DFT results

Crystal, System, Functional, Remark, Result
dimerized Si(100)-(2×1) with one terminal Si-Cl bond per dimer atom, "etch step (*Si)2SiCl2 + HF(g) → (*Si)SiCl2F + *SiH (HF breaking the Si-Si back bond; once the site has reacted with 1 Cl2), supercell cross-section 1.18 nm²", r2SCAN+rVV10, "includes the strain of a crowded layer; its k-points omit Γ, so the gap may be too wide", "position of the slab's highest filled level prior to reaction, with the vacuum level set to zero -6.17 eV; vacuum-aligned LUMO level of the starting slab -4.55 eV"
α-cristobalite SiO2(101) slab terminated by 4.9 single Si–OH groups per nm² of surface, "etch step (*O)3Sn(OH) + HF(g) → (*O)3SnF + H2O(g) (HF replacing OH; Sn in place of the reacting Si atom), supercell cross-section 1.63 nm²", r2SCAN+rVV10, -, "position of the slab's highest filled level prior to reaction, with the vacuum level set to zero -8.28 eV; vacuum-aligned LUMO level of the starting slab -3.25 eV; vacuum-referenced energy of the slab's highest occupied state after reaction and desorption of any volatile product -8.27 eV; vacuum-referenced energy of the slab's lowest unoccupied state after reaction and desorption of any volatile product -3.30 eV"
β-phase Si3N4(0001) at coverages of 6.0 NH2 nm⁻² and 6.0 NH nm⁻², "reaction N-H* + SiH3(NMe2) → N-SiH3* + HNMe2 (first ligand exchange), slab area 1.50 nm² per cell", r2SCAN+rVV10, -, ε_HOMO of the starting slab relative to the vacuum level -4.24 eV; E_LUMO − E_vac of the slab before reaction -0.54 eV; outward dipole moment of the cell at the transition state relative to the unreacted surface -0.27 e Å